DFT results

Sn2SrGe2 (P-3m1) | r2SCAN meta-GGA | states at the Fermi level per eV per atom of its element (Sr 4d) 0.14 | states at the Fermi level per eV per atom of its element (Sn 5s) 0.075 | states at the Fermi level per eV per atom of its element (Sn 5p) 0.16 | states at the Fermi level per eV per atom of its element (Ge 4s) 0.043 | states at the Fermi level per eV per atom of its element (Ge 4p) 0.17
Cu2Mg Laves phase | r2SCAN meta-GGA | absorption of a small sphere in water (400 to 700 nm) 24 μm²/μm³ | absorption of a small sphere in water (700 to 1350 nm) 1.8 μm²/μm³